| formula | space group | case | method | remark | E_form [eV] |
|---|---|---|---|---|---|
| ordered Ge0.75Si0.25 | Pmc21 | neutral Si on the Ge site (SiGe) (site 3 of 3), 32-site supercell, μ_Ge at the Ge-rich limit | DFT-r2SCAN | - | -0.10 |
| NiSb2 | Pa-3 | neutral B interstitial, 24-atom cell, Ni-rich | PET-OMat-S (machine-learned potential) | - | 1.57 |
| D019 trititanium aluminide | - | neutral missing Al atom (VAl), 24-site supercell, μ_Al at the Al-rich limit | TPSS | doubtful: it includes the strain energy of another functional's geometry | 4.10 |
| Al2Ca2Se5 | P-3m1 | neutral missing Ca atom (VCa), 36-atom supercell, referenced to the pure elements | DFT (LDA) | doubtful: it includes the strain energy of another functional's geometry | 6.22 |